According to our DFT code (LDA, rigid bands), H|Ge1Si1|Cl at +2.5% strain with 15×10¹² electrons per cm² has an electric-field-induced band gap shift of -16 meV. At the Quantum ESPRESSO (PBE, charged gate) level, strained H/Ge2/CH₃ (ε = +2.2%, sheet electron density n_s = 7.5×10¹² cm⁻²) shows an electric-field-induced band gap shift of -29 meV, a gate bias of 1.12 V and a capacitance-equivalent thickness (CET) of 2.19 nm. At the VASP (PBE, rigid bands) level, CN|Si3|H at +1% strain with 6×10¹² electrons per cm² shows an electric-field-induced band gap shift of 3 meV, a gate bias of -2.84 V and a capacitance-equivalent thickness (CET) of 1.86 nm.